Simulation summary

Formula & Space group & Functional & Result \\
\hline
Rb2CeNdSe4 & P2/m, #10 & r2SCAN+rVV10 & number of electrons in occupied 4p states per Se atom 4.9; occupied Se 4p band center relative to the valence band maximum -2.63 eV \\
V4GeAsN2 & P-6m2, #187 & r2SCAN & number of electrons in occupied 4s states per As atom 1.6; barycentre of the filled part of the As 4s band referenced to the Fermi energy -12.12 eV; number of electrons in occupied 4p states per As atom 3.5; barycentre of the filled part of the As 4p band referenced to the Fermi energy -4.26 eV; number of electrons in occupied 2p states per N atom 4.1; barycentre of the filled part of the N 2p band referenced to the Fermi energy -6.26 eV \\
ZrTi2Pd9 & P4/mmm, #123 & r2SCAN & number of electrons in occupied 4d states per Zr atom 2.8; barycentre of the filled part of the Zr 4d band referenced to the Fermi energy -3.89 eV; number of electrons in occupied 3d states per Ti atom 2.7; barycentre of the filled part of the Ti 3d band referenced to the Fermi energy -3.13 eV; number of electrons in occupied 4d states per Pd atom 9.3; barycentre of the filled part of the Pd 4d band referenced to the Fermi energy -3.91 eV \\
CoPd9Cu2 & P4/mmm, #123 & r2SCAN & number of electrons in occupied 3d states per Co atom 7.5; barycentre of the filled part of the Co 3d band referenced to the Fermi energy -2.91 eV; number of electrons in occupied 4d states per Pd atom 9.3; barycentre of the filled part of the Pd 4d band referenced to the Fermi energy -2.74 eV; number of electrons in occupied 3d states per Cu atom 9.8; barycentre of the filled part of the Cu 3d band referenced to the Fermi energy -2.10 eV \\
Mg5Pd6Si & Cmmm & r2SCAN & number of electrons in occupied 4d states per Pd atom 9.6; barycentre of the filled part of the Pd 4d band referenced to the Fermi energy -3.45 eV; number of electrons in occupied 3p states per Si atom 3.2; barycentre of the filled part of the Si 3p band referenced to the Fermi energy -4.02 eV \\
PdCu3Au3 & R-3, #148 & r2SCAN & number of electrons in occupied 4d states per Pd atom 9.5; barycentre of the filled part of the Pd 4d band referenced to the Fermi energy -2.54 eV; number of electrons in occupied 3d states per Cu atom 9.8; barycentre of the filled part of the Cu 3d band referenced to the Fermi energy -2.50 eV; number of electrons in occupied 5d states per Au atom 9.7; barycentre of the filled part of the Au 5d band referenced to the Fermi energy -4.63 eV \\
MgPd2As & Cmcm & r2SCAN & number of electrons in occupied 4d states per Pd atom 9.3; barycentre of the filled part of the Pd 4d band referenced to the Fermi energy -3.43 eV; number of electrons in occupied 4s states per As atom 1.7; barycentre of the filled part of the As 4s band referenced to the Fermi energy -11.75 eV; number of electrons in occupied 4p states per As atom 3.8; barycentre of the filled part of the As 4p band referenced to the Fermi energy -4.55 eV \\
C21H14FIO2S & P-1 & r2SCAN+rVV10 & number of electrons in occupied 3p states per S atom 2.7; occupied S 3p band center relative to the valence band maximum -5.45 eV; number of electrons in occupied 5p states per I atom 5.0; occupied I 5p band center relative to the valence band maximum -2.08 eV; number of electrons in occupied 2p states per F atom 5.3; occupied F 2p band center relative to the valence band maximum -6.44 eV \\
LaCuGaGe2 & I-4m2, #119 & r2SCAN & number of electrons in occupied 5d states per La atom 2.2; barycentre of the filled part of the La 5d band referenced to the Fermi energy -2.78 eV; number of electrons in occupied 4f states per La atom 0.2; barycentre of the filled part of the La 4f band referenced to the Fermi energy -1.60 eV; number of electrons in occupied 3d states per Cu atom 9.7; barycentre of the filled part of the Cu 3d band referenced to the Fermi energy -3.36 eV \\
Rb2AgBiCl6 & I4/m & r2SCAN+rVV10 & number of electrons in occupied 4p states per Rb atom 6.0; occupied Rb 4p band center relative to the valence band maximum -10.21 eV; number of electrons in occupied 4d states per Ag atom 9.9; occupied Ag 4d band center relative to the valence band maximum -2.27 eV; number of electrons in occupied 6s states per Bi atom 2.0; occupied Bi 6s band center relative to the valence band maximum -9.88 eV \\
C12H10Cu3N36O2 & P-1, #2 & r2SCAN+rVV10 & number of electrons in occupied 3d states per Cu atom 9.3; occupied Cu 3d band center relative to the valence band maximum -2.45 eV; number of electrons in occupied 2p states per C atom 1.9; occupied C 2p band center relative to the valence band maximum -6.73 eV; number of electrons in occupied 2p states per O atom 5.1; occupied O 2p band center relative to the valence band maximum -4.14 eV \\
CuIn4AlSe8 & P-42m, #111 & r2SCAN+rVV10 & number of electrons in occupied 4p states per Se atom 4.6; occupied Se 4p band center relative to the valence band maximum -3.03 eV \\
Sr8GaSn2 & C2/m, #12 & r2SCAN & number of electrons in occupied 5p states per Sn atom 4.4; barycentre of the filled part of the Sn 5p band referenced to the Fermi energy -1.66 eV \\
La5Bi & Cmmm, #65 & r2SCAN & number of electrons in occupied 5d states per La atom 2.3; barycentre of the filled part of the La 5d band referenced to the Fermi energy -1.05 eV; number of electrons in occupied 4f states per La atom 0.1; barycentre of the filled part of the La 4f band referenced to the Fermi energy -0.72 eV; number of electrons in occupied 6s states per Bi atom 1.6; barycentre of the filled part of the Bi 6s band referenced to the Fermi energy -10.99 eV \\
Ag2Nb4O11 & Cc, #9 & r2SCAN & number of electrons in occupied 4d states per Ag atom 9.9; occupied Ag 4d band center relative to the valence band maximum -1.18 eV; number of electrons in occupied 4d states per Nb atom 2.5; occupied Nb 4d band center relative to the valence band maximum -4.34 eV; number of electrons in occupied 2p states per O atom 4.9; occupied O 2p band center relative to the valence band maximum -2.99 eV \\
LiGdW2O8 & P-1 & r2SCAN & number of electrons in occupied 2p states per O atom 4.8; occupied O 2p band center relative to the valence band maximum -2.13 eV \\